Simulation summary

Calculations on the reaction Mn* + 2 Cl* + 2 NH3(g) → Mn vacancy + MnCl2(NH3)2(g) at a top Mn atom (originally bonded to 5 Cl) on MnCl2(10-14) (1.58 nm² cell) with HSE06-D3(BJ)//r2SCAN+rVV10 (remark: not checked against measurements) yield an overall ΔE per removed atom of 1.03 eV.

Calculations on an isolated pair of neutral Rb and Ir atoms (lowest electronic state found, relative to the separate atoms) with scalar-relativistic PBE0 (remark: not checked against measurements; lacks spin-orbit coupling, which matters here) yield an interaction energy at a separation of 1.8 Å of 3.830 eV, an interaction energy at a separation of 2 Å of 0.869 eV, an interaction energy at a separation of 2.2 Å of -0.621 eV and an interaction energy at a separation of 2.4 Å of -1.289 eV.

With DFT-r2SCAN, we obtain for an O atom (neighbours Ga at 2.04 Å (which has 5 O), Zn at 2.10 Å (5 O), In at 2.25 Å (5 O), In at 2.29 Å (5 O); 3.76 Å from the defect) at an O vacancy holding one H (charge -1; as H on metal; the missing O was bonded to 2 In and 2 Zn; nearest metals Zn at 1.9 Å, In at 2.0 Å, In at 2.5 Å, Zn at 2.8 Å and In at 3.5 Å) in amorphous InGaZnO4 generated with a cooling rate of 270 K/ps (remark: not checked against measurements; a learned potential made the glass; metals trap two of the electrons, and in HSE06 such forms are almost never as stable as charge +1; includes a lasting rearrangement of the glass; without the cell's charged background, about 0.2 eV higher per unit of positive charge; with the core hole its sign may differ) an initial-state contribution to the O 1s binding energy shift from the average over O atoms in the defect-free film of -0.36 eV and an O 1s binding energy shift in the initial-state approximation, relative to the same atom without the defect of -0.35 eV.

Calculations on MoCl5 adsorbed on fully OH-covered 4H-SiC(0001) with one OH on each top Si site (0.98 nm² cell) with transition-state theory on HSE06-D3(BJ)//r2SCAN+rVV10 (remark: not checked against measurements; on the hexagonally stacked one of this polytype's two terraces) yield a log10(k_des/s⁻¹) for molecular desorption at 150 °C of 10.9, a log10(k_des/s⁻¹) for molecular desorption at 250 °C of 12.0 and a log10(k_des/s⁻¹) for molecular desorption at 350 °C of 12.8.